amorphous SiOCN (hydrogen content 11 at.%, cell composition Si40O40N18C10H14), reaction Si-O + CH3OH → Si-OCH3 + H-O of one molecule with one Si-O bond, at one 1.68 Å bond picked for a low product, with the attacked Si bonded to 2 O, 1 N and 1 C, and the leaving O to 2 Si at an angle of 153° to the bond, in the product
functional: r2SCAN+rVV10
remark: the glass is a bond-switching model
distance between the attacked Si and the leaving O: 3.06 Å
Si(attacked)–O(molecule) distance: 1.65 Å
interatomic distance between the reacting molecule's O and the migrating H: 1.48 Å
distance between the leaving O and the transferred H: 1.00 Å

single Sn adatom on Si(100)-(2×1):H (1 H per Si dimer atom)
functional: r2SCAN+rVV10
remark: this method missed its lab check on metal adatoms
adsorption energy relative to the free atom (negative = bound): -2.167 eV

wurtzite AlN (P63mc), Ga on Al's site next to interstitial H, charge 0, spin 1/2, about Cs symmetry, nucleus: N with 3 Al at 1.88 to 1.92 Å, 1 Ga at 1.95 Å and 1 H at 2.12 Å, 2.12 Å from the atom with the most spin, mean of 2 alike
functional: DD-PBE0 on HSE06 geometries
remark: this charge is never the stable one
isotropic part of the nitrogen-14 hyperfine tensor: 11.5 MHz
¹⁴N anisotropic hyperfine constant b (A∥ = a + 2b): 3.43 MHz
quadrupolar coupling constant CQ for nitrogen-14: 0.92 MHz
integrated spin magnetization in the atom's Voronoi volume: 0.060 electrons

amorphous SiO2 with 4.1 Si-CH3 per nm², surface Si atom (bonded to 2 O and C, and to O of the adsorbate; 0.1 Å below the adsorbate-free surface's top heavy atom) beside intact adsorbed OH, coverage 0.69 per nm²
functional: HSE06 ΔSCF on r2SCAN+rVV10 geometries
remark: its lab check passed, but had no case like this; one small patch, and a learned potential made the glass; at best metastable, as a reacted form is lower; a bond of the surface opens
binding energy Eb of the silicon 2p3/2 level with respect to the vacuum level of the surface without adsorbates (calibrated to one measured line): 107.21 eV
binding energy offset of the silicon 2p3/2 photoemission peak from the substrate's own peak: -0.90 eV

Si in fcc Rh: grain-boundary diffusion, Σ9 (221)[1-10] symmetric tilt
functional: RPBE
remark: the same calculation in r2SCAN missed its lab check
sum of migration energy along [1-10] and any defect formation energy: 0.76 eV
sum of migration energy along [11-4] and any defect formation energy: 2.40 eV
minimum activation energy over directions, referenced to bulk diffusion: -1.85 eV
activation energy in the easiest direction minus the bulk value, plus the segregation energy: -2.40 eV

monoclinic ZrO2 (P21/c), substitutional Cr impurity at the Zr site (Cr(Zr)), charge +1, spin 1/2, about C1 symmetry, nucleus: O with 1 Cr at 1.78 Å and 2 Zr at 2.16 to 2.21 Å, 1.78 Å from the atom with the most spin
functional: HSE06
smallest-magnitude principal value of the ¹⁷O hyperfine tensor: 10.5 MHz
oxygen-17 hyperfine interaction tensor eigenvalue with the middle absolute value: 19.5 MHz
¹⁷O HFC principal value Aii (greatest in magnitude): -20.7 MHz
core correction A1c to the ¹⁷O Fermi-contact hyperfine coupling: 1.28 MHz

a-InGaZnO (In:Ga:Zn = 5:1:3), O atom (bonded to 3 In and 1 Zn; 3.00 Å from the defect) at an O vacancy holding one H (charge -1; as H on metal; the missing O was bonded to 2 In and 2 Zn; nearest metals Zn at 1.7 Å, Zn at 2.0 Å, In at 2.3 Å, In at 2.4 Å and Ga at 3.5 Å)
functional: r²SCAN
remark: such values missed their lab check; a learned potential made the glass; it may ionize in a larger cell; metals trap two of the electrons, and in HSE06 such forms are almost never as stable as charge +1; the sign means little, as η is near 1
¹⁷O C_Q: -1.87 MHz
asymmetry ηQ of the quadrupole coupling tensor: 0.95

O adatom on Hf(0001)
functional: r2SCAN+rVV10
remark: this method missed its lab check on barriers; the slab's magnetism may be an artefact
adatom migration barrier for hopping in the most favourable direction: 0.923 eV

α-BeO, substitutional F impurity at the O site (F(O)), net spin moment: 1 μB for charge -2, 0 μB for charge -3, metastable defect configuration for charge -3
functional: HSE06
remark: one charge is never the lowest (negative U); such values missed their lab check
PL FWHM (0 K, hole capture, initial charge -3): 0.70 eV

O diffusing outward at the Ru(10-10) surface, oxygen at 1.4 atoms per nm², moving from its lowest energy minimum at depths of 2.15 to 4.3 Å to its lowest at depths up to 2.15 Å
functional: rev-vdW-DF2
remark: not checked against measurements; not the effective barrier, as the route passes a lower minimum that would trap the atom
transition-state energy relative to the initial state, excluding zero-point energy: 1.45 eV

monoclinic InGaZnO4 (P2/m), Si–vacancy defect pair (Si(Ga)–V(Ga)), cation-ordered structure, total magnetic moment 1 μB for q = -1 and 0 μB for q = -2, metastable configuration at q = -1
functional: HISS
remark: one charge is never the lowest (negative U)
mass-weighted atomic displacement between the relaxed -1 and -2 charge states: 3.80 amu^½ Å
ΔR_max between charge states -1 and -2: 0.22 Å

HfZrO4 (Pc), substitutional C impurity at the O site (C(O)), 2Hf+2Zr-coordinated O site (mean 2.19 Å), net spin polarization 0 μB in the +2 charge state and 1 μB in the +1 charge state, +2 state taken in its metastable configuration
functional: HISS
remark: one charge is never the lowest (negative U)
mass-weighted atomic displacement between the relaxed +2 and +1 charge states: 3.17 amu^½ Å
ΔR_max between charge states +2 and +1: 0.28 Å

free-standing (001) slab of monoclinic (P21/c) Hf0.5Zr0.5O2 with 6 cation layers, Hf and Zr planes in alternation, 2×1 cell, bare slab, 1 Mg substituted for Hf and 1 O vacancy per 53 Å² cell, dopants in the next-to-surface cation layer of the pre-doping lower-vacuum-level face
functional: one-shot HSE06 on r2SCAN+rVV10 orbitals and geometries
remark: not checked against measurements
magnesium dissolution energy (rock-salt MgO in, monoclinic HfO2 out): 0.712 eV per Mg

amorphous gallium-zinc oxide (1:2 Ga:Zn), O atom (bonded to 1 Ga and 2 Zn; 3.51 Å from the defect) at an O vacancy holding one H (charge -1; as H on metal; the missing O was bonded to 1 Ga and 2 Zn; nearest metals Zn at 1.4 Å, Ga at 1.6 Å, Zn at 2.3 Å, Zn at 3.2 Å and Zn at 3.3 Å)
functional: LAK on r2SCAN geometries
remark: such values missed their lab check; a learned potential made the glass; metals trap two of the electrons, and in HSE06 such forms are almost never as stable as charge +1
¹⁷O C_Q: 3.17 MHz

bare Ta(110) surface, ordered monolayer of the amine C12H27N (R-NH2 → RNH2*, R = dodecyl), molecules packed at 5.21 per nm², 2 to a cell
functional: r2SCAN+rVV10 on rev-vdW-DF2 geometries
remark: not checked against measurements
reaction energy per molecule relative to the uncoated surface and gas-phase molecules (negative = favorable): -1.93 eV
work function of the bare surface: 5.00 eV

amorphous In-Zn oxide (In:Zn = 2:1), O atom (bonded to 2 In and 2 Zn; 3.28 Å from the defect) at an O vacancy holding one H (charge +1; as H on metal; the missing O was bonded to 4 In; nearest metals In at 1.9 Å, In at 2.4 Å, In at 2.4 Å, In at 2.8 Å and Zn at 3.5 Å)
functional: r²SCAN
remark: not checked against measurements; a learned potential made the glass; without the cell's charged background, about 0.2 eV higher per unit of positive charge; with the core hole its sign may differ
initial-state O 1s core-level binding energy shift relative to the O average in the defect-free film: 0.10 eV
initial-state O 1s core-level shift (CLS) from the same atom's binding energy in the pristine structure: -0.05 eV

one Ta adatom on the Ir(111) surface biaxially compressed by 3%
functional: r2SCAN+rVV10
remark: this method missed its lab check on metal adatoms
adsorption energy relative to the free atom (negative = bound): -7.877 eV

interstitial N atom in the vicinity of the a-Al2O3/a-InGaZnO4 interface, 1.1 Å into the amorphous InGaZnO4 from interface 1, bonded to 1 Ga + 2 O at charge +3, bonded to 1 Al + 1 Ga + 1 O + 1 Zn at charge -1, Fermi level at the VBM of amorphous InGaZnO4, against N2 molecules
functional: HISS
remark: one site in one model; not checked against measurements
E_form(q = +2): -2.05 eV
E_form(q = +1): 0.26 eV
E_form(q = 0): 2.97 eV
E_form(q = -1): 6.03 eV

the first transition state in the aqueous cleavage of the Ge-O bond of Ge(OH)3-OGe(OH)3 (a cluster model of GeO2) by H3PO4, 4 further explicit waters, etchant at 1 mol/L, associative path; at this point: Ge-O forms
functional: ωB97M-V/SMD//B3LYP-D4
Wiberg bond order (WBO) of the germanium–oxygen bond to the leaving group: 0.68
intrinsic atomic orbital (IAO) charge on the Ge center: 1.75 e
IAO partial charge of the leaving oxygen atom: -0.92 e
WBI of the forming Ge–O bond: 0.22

F_i in amorphous In2O3, average over sites
functional: r2SCAN + transition-state theory
remark: a learned potential made the glass; not checked against measurements; a lower hop is often missed; one hop doesn't show how mobile it is
log₁₀ of the minimum-barrier F site-to-site hop rate (per s), charge -1, at 100 °C: 0.0
log₁₀ of the minimum-barrier F site-to-site hop rate (per s), charge -1, at 250 °C: 3.6
log₁₀ of the minimum-barrier F site-to-site hop rate (per s), charge -1, at 400 °C: 5.6

reaction Co(tmeda)Cl2* → Co(CH3N(CH2)CH2CH2N(CH3)CH3)Cl2* + H* on Co/Si-terminated CoSi(100) precovered with 14.1 Si per nm², 1.56 nm² cell, tmeda: tetramethylethylenediamine
functional: r2SCAN+rVV10//rev-vdW-DF2
remark: the same calculation in rev-vdW-DF2 missed its lab check on clean surfaces' barriers; the surface itself rearranges; the energy of spin polarization is rev-vdW-DF2's; the slab's lower magnetic state isn't used
transition-state energy referenced to the vapour-phase reactant: 0.27 eV

zinc-blende InP (F-43m), C–Cd defect pair (C(P)–Cd(In)), charge -1, spin 1/2, about C3v symmetry, nucleus: Cd with 3 P at 2.56 Å and 1 C at 2.67 Å, part of the defect, 2.67 Å from the atom with the most spin
functional: DD-PBE0 on HSE06 geometries
integrated spin magnetization in the atom's Voronoi volume: 0.055 electrons

monoclinic HfO2 (P21/c), N–Ti defect pair (N(O)–Ti(Hf)), charge +3, on the O site with 3 Hf at 2.04 to 2.14 Å, atom: O with 1 N at 1.46 Å, 1 Ti at 1.97 Å and 2 Hf at 2.40 to 2.75 Å, 1.5 Å from the defect
functional: HSE06 ΔSCF on r2SCAN geometries
remark: such values missed their lab check
O 1s XPS chemical shift vs. the equivalent site in the defect-free crystal: 3.07 eV
O 1s core-level binding energy shift relative to the average over O sites in the perfect crystal: 2.81 eV

a shorted capacitor of polar (Pca21) Hf0.5Zr0.5O2 (001) between Ti-ended TiN(111) electrodes, 8 cation planes thick, ordered alloy, rock-salt TiN strained to fit the film, abrupt single-domain model, polarization counted from cubic fluorite, polarized from bottom to top, with one added H atom between cation planes 4 and 5 from the bottom, one per 79 Å², neutral cell, planes counted from the interface that the polarization points away from
functional: r2SCAN+rVV10
remark: not checked against measurements; the film became distorted at an interface
defect-induced band shift in cation layer 1 with respect to the Fermi level: -0.04 eV
defect-induced band shift in cation layer 2 with respect to the Fermi level: -0.18 eV
defect-induced band shift in cation layer 3 with respect to the Fermi level: -0.28 eV
defect-induced band shift in cation layer 4 with respect to the Fermi level: -0.38 eV
defect-induced band shift in cation layer 5 with respect to the Fermi level: -0.32 eV
defect-induced band shift in cation layer 6 with respect to the Fermi level: -0.16 eV